r2SCAN+rVV10 predicts that the reaction C4H9S* + NH3 → BuSH + NH2* at a full inhibitor layer of butanethiol (bound by BuSH → C4H9S* + ½ H2; 6.1 per nm²) on clean (111) facet of Cu (1.48 nm² surface unit cell) (remark: this method missed its lab check on layers' densities and losses; a higher saddle may lie on the way; other bonds change too) has a maximum barrier from a local minimum on the reaction path of 1.22 eV.